Within harmonic transition-state theory on RPBE//rev-vdW-DF2, the reaction Al(C2H5)3I* + Cu* → Al(C2H5)2I* + Cu(C2H5)* on Al/Cu-terminated η2-CuAl(001) (axes b < c < a) (remark: the path's real top is probably higher; only an estimate, as no saddle converged) is found to have a log10 of the forward rate constant in s⁻¹ (200 °C, per site at unit coverages) of 4.6, a log10 of the forward rate constant in s⁻¹ (300 °C, per site at unit coverages) of 6.0, a log10 of the forward rate constant in s⁻¹ (400 °C, per site at unit coverages) of 7.0 and a log10 of the backward rate constant in s⁻¹ (300 °C, per site at unit coverages) of 0.5. Si-N bond breaking by H2O (H2SO4-assisted, aqueous, Si3N4 cluster model Si(NHSiH3)2F-NHSiH3) (3 further explicit waters, etchant at 1 mol/L, its parts already together, associative path) was studied in ωB97M-V/C-PCM//B3LYP-D4 (remark: this method missed its lab check; no saddle was found, so a constrained structure stands in for it), where its Gibbs energy of the first transition state relative to the separated reactants (Si-O forms, 25 °C) equals 35.7 kJ/mol. The etch step (*O)SiF3 + HF(g) + NH3(g) → *OH + NH3(g) + SiF4(g) (HF breaking the last Si-O back bond, with NH3 as the proton's relay; once the site has reacted with 1 HF) on a-SiO2 with 4.1 OH/nm² (at a site where one Si atom starts bonded to F at 1.56, F at 1.57, F at 1.57, O at 1.59 Å, 1.45 nm² cell) was studied in ωB97M-V//r2SCAN+rVV10 (remark: r2SCAN+rVV10 missed its lab check on barriers; a barrierless path may exist; a higher saddle may lie on the way; one patch of a glass that a learned potential made; one site of one small amorphous model; the saddle covers only a later part of the step; the surface is metastable, as it has a lower form), where its activation barrier (from the start of the path) equals 0.56 eV and its transition-state energy (relative to the separated reactants) equals -0.95 eV. The band of the antisymmetric C-H stretch of CH3 bonded to two Zn (the higher in wavenumber of 2 such; one mode per cell) at the reacting site after the step AlMe2* → AlMe* + Me* (earlier: AlMe3 monomer dissociates at its bond to Me) on bare amorphous InGaZnO4 (1.2 nm² cell) was studied in rev-vdW-DF2 (remark: not checked against measurements; one small patch, and a learned potential made the glass; the product may have lower forms), where its infrared intensity (per cell, field normal to the surface) equals 0.6 km/mol. the aqueous-phase oxidation of SiH2(GeH3)-GeH3 (a model cluster for SiGe) with H2O2 at the Si-Ge bond (1 further explicit water, etchant at 1 mol/L, an alternative to the lowest path found, multistep oxidation) was studied in r2SCAN-D4/SMD//B3LYP-D4 (remark: this method missed its lab check; ωB97M-V's barriers for Ge and SiGe are far above those from measured etch rates), where its Gibbs energy barrier at 25 °C (largest rise from the reactants or any minimum reached first) equals 137.7 kJ/mol. The band of the antisymmetric Si-N stretch of NH bonded to two Si (one mode per cell) at the reacting site after the step N-H* + SiCl4 → N-SiCl3* + HCl on β-Si3N4(0001) (NH2: 6.0 nm⁻², NH: 6.0 nm⁻²) (1.5 nm² cell) was studied in r2SCAN+rVV10 (remark: not checked against measurements; the product may have lower forms), where its infrared intensity (per cell, field normal to the surface) equals 100 km/mol. Al(N(CH3)2)3 adsorbed on Al-terminated θ-CuAl2(001) precovered with 8.2 Cl per nm² (1.83 nm² cell) was studied in optB88-vdW//rev-vdW-DF2 (remark: the same calculation in rev-vdW-DF2 missed its lab check on clean surfaces; the surface itself rearranges; it binds differently on the clean surface), where its change in adsorption energy from the clean surface (positive if weaker) equals 1.84 eV. An ordered monolayer of the amine C4H11N (R-NH2 → RNH2*, R = butyl) on (001) face of bare monoclinic ZrO2 was studied in r2SCAN+rVV10 on rev-vdW-DF2 geometries (remark: not checked against measurements; the surface may rebuild to a lower form; a small difference, which magnifies errors; at one density or more, includes a rearrangement of the surface), where its reaction energy per added molecule (on going from 2.48 to 3.73 per nm², negative if favourable) equals -1.5 eV. Within ωB97M-V//PBE0-D3(BJ), the gas-phase reaction ZnMe(OEt) → ZnHMe + MeCHO (remark: not checked against measurements) is found to have a Gibbs energy of reaction at 500 K and 1 bar of 25 kJ/mol and a Gibbs energy of reaction at 700 K and 1 bar of -6 kJ/mol. Te adsorbed on free-standing single-layer 2H-WSe2 was studied in hybrid DFT (HSE06) (remark: such sites, shapes and spins missed their lab check), where its height of the Te atom above the sheet's outer atomic plane (charge 0) equals 2.41 Å, its Bader charge of the Te atom (charge 0) equals -0.11 e, its net spin moment (charge -1) equals 1 μB, its distance from the Te atom to its nearest neighbour, Se (charge -1) equals 2.90 Å, its height of the Te atom above the sheet's outer atomic plane (charge -1) equals 2.71 Å and its Bader charge of the Te atom (charge -1) equals -0.50 e. Randomly distributed Ti_Al substitutional defects in cubic AlRu [Pm-3m, no. 221] (11.8 per 100 lattice sites, or 24% of the Al sites) was studied in DFT-PBEsol, where its density equals 8.22 g/cm³ and its volume change from the perfect crystal with as many sites (uncertain by 0.5 points or more) equals 1.8 %. the elementary step CH3OH* → CH2OH* + H* on Cl-covered Mo(110) with 8.9 preadsorbed Cl atoms per nm² (1.12 nm² cell) was studied in r2SCAN+rVV10//rev-vdW-DF2 (remark: not checked against measurements; the layer rearranges into a higher form than its reference, and a lower one may exist), where its reaction energy (each species adsorbed separately) equals 0.88 eV. Within harmonic transition-state theory on optB88-vdW//rev-vdW-DF2, the reaction AlH(CH3)2* → AlH(CH3)* + CH3* on Al/Ni-terminated NiAl(110) precovered with 3.2 PF3 per nm² (0.94 nm² cell) (remark: the same calculation in rev-vdW-DF2 missed its lab check on clean surfaces' barriers) is found to have a log10 of the forward rate constant in s⁻¹ (200 °C) of 8.5, a log10 of the forward rate constant in s⁻¹ (300 °C) of 9.2, a log10 of the forward rate constant in s⁻¹ (400 °C) of 9.7, a log10 of the backward rate constant in s⁻¹ (300 °C, per site at unit coverages) of 8.4 and a log10 of the reaction probability per collision from the gas (300 °C, if the layer doesn't block it) of 0.0. Within DFT (r2SCAN), Si substituting for Mo at the (114)[1-10] symmetric tilt grain boundary in C11b MoSi2 (one antisite atom per 0.81 nm²) (remark: not checked against measurements; the host has moments that may be an artifact; the fracture surfaces are metastable) is found to have a free-surface segregation energy from a substitutional site in bulk MoSi2 (negative if bound) (antisite atom at its most stable site on either fracture surface) of -5.91 eV. The reaction CoI* + Cl* → CoClI(g) at the added Co atom (originally bonded to 4 Cl) on CoCl2(10-14) plus one CoCl2 unit (1.49 nm² cell) was studied in rev-vdW-DF2//r2SCAN+rVV10 (remark: not checked against measurements; its electronic state is in doubt), where its desorption energy of the etch product equals 1.48 eV. The reaction O-H* + Cu(hfac)(vtms) → O-Cu(vtms)* + Hhfac (first ligand exchange; vtms = vinyltrimethylsilane) on hydroxylated monoclinic HfO2(-111) with 2.3×10¹⁴ cm⁻² terminal and 2.3×10¹⁴ cm⁻² bridging OH groups (1.31 nm² cell) was studied in r2SCAN+rVV10 (remark: this method missed its lab check on barriers; a higher saddle may lie on the way; a lower path may exist), where its transition-state energy (relative to the separated reactants) equals -0.17 eV and its reverse barrier (from the adsorbed products) equals 0.01 eV. a Ga vacancy near the HfO2/GaN(0001) interface (1.6 Å into the GaN from interface 2, the N face, (000-1), of GaN against HfO2, at a site bonded to 4 N) was studied in HISS (remark: one site in one model; shallow levels aren't counted; includes a wider rearrangement of the stack; the defect moves or rebonds away from this site), where its stable charge with the Fermi level at the VBM of GaN equals 4 e and its stable charge with the Fermi level at the CBM of GaN equals -3 e. An O atom (bonded to 4 In; 3.51 Å from the defect) at interstitial H (charge +1; as a hydroxyl; nearest metals Ga at 2.6 Å, In at 2.7 Å, In at 2.8 Å, In at 2.9 Å and Zn at 3.3 Å) in amorphous oxide with a metal composition of In:Ga:Zn = 5:1:6 was studied in DFT (r2SCAN) (remark: not checked against measurements; a learned potential made the glass; without the cell's charged background, about 0.2 eV higher per unit of positive charge; with the core hole its sign may differ), where its initial-state O 1s binding-energy shift (relative to its element's mean in the defect-free film) equals 0.36 eV and its initial-state O 1s binding-energy shift (relative to the same atom without the defect) equals 0.20 eV. Within hybrid DFT (HSE06), an In-for-C substitution in orthorhombic CN4Si2 [Aea2, no. 41] (remark: a charge may not be stable; the host's gap may be too narrow; not checked against measurements) is found to have a transition level above valence band (+1/0) of 1.55 eV, a transition level below conduction band (+1/0) of 4.23 eV, a transition level above valence band (0/-1) of 1.61 eV and a transition level below conduction band (0/-1) of 4.17 eV. Within RPBE//rev-vdW-DF2, the reaction AlH2(acac)* → AlH2* + acac* on Al-terminated Ni2Al3(10-11) (acac: acetylacetonate) (remark: a bond is so stretched that an adsorbate may be little more than its pieces; the saddle has no imaginary mode on a rigid slab; the barrier may be far too high, as the path may not begin at the reactant's lowest pose) is found to have an activation barrier from the adsorbed reactant of 0.95 eV. Within harmonic transition-state theory on optB88-vdW//rev-vdW-DF2, the surface reaction RhCl(PF3)2_ads → Rh(PF3)2_ads + Cl_ads on Rh(211) with 7.3 × 10¹⁴ cm⁻² of preadsorbed CO (1.78 nm² cell) (remark: the same calculation in rev-vdW-DF2 missed its lab check on clean surfaces' barriers; it may split as it lands; may be too fast, as any rise to the separated fragments isn't counted) is found to have a log10 of the forward rate constant in s⁻¹ (200 °C) of 11.0, a log10 of the forward rate constant in s⁻¹ (300 °C) of 11.2 and a log10 of the forward rate constant in s⁻¹ (400 °C) of 11.4. Within hybrid DFT (HSE06), a defect pair of a missing O atom and a W-for-Hf substitution in HfO4Zr [Pc, no. 7] (polar orthorhombic phase, Hf and Zr in alternate (001) planes, charge +1, spin 1/2, on the O site with 2 Hf and 2 Zr at a mean 2.19 Å, about C1 symmetry, nucleus: Zr with 6 O at 2.06 to 2.23 Å, 3.41 Å from the atom with the most spin) (remark: not checked against measurements) is found to have a quadrupole coupling eQVzz/h of ⁹¹Zr of -49.9 MHz and a field-gradient asymmetry η of 0.07. Within HSE06 ΔSCF on r2SCAN+rVV10 geometries, a surface N atom (bonded to 3 Ga, and to C of the adsorbate; 0.1 Å below the adsorbate-free surface's top heavy atom) beside intact adsorbed Mo(CO)6 on bare GaN(10-10) (coverage 1.01 per nm²) (remark: its lab check passed, but had no case like this) is found to have a core-level N 1s binding energy (from the vacuum level of the adsorbate-free surface, calibrated to one measured line) of 402.90 eV and a core-level N 1s binding-energy shift (relative to the substrate's own line) of 1.11 eV. Within rev-vdW-DF2 on r2SCAN+rVV10 geometries, the reaction Si-C + CH3OH → Si-OCH3 + H-C of one molecule with one Si-C bond in amorphous SiC:H dielectric whose H atomic fraction is 42% (represented by Si40C44H60) (at one 1.88 Å bond picked as typical, with the attacked Si bonded to 3 C and 1 Si, and the leaving C to 2 H and 2 Si at angles of 101°, 113° and 116° to the bond) (remark: not checked against measurements; the glass is a bond-switching model) is found to have an energy of the molecule beside the bond before it reacts (relative to the free gas and the empty glass) of 0.08 eV.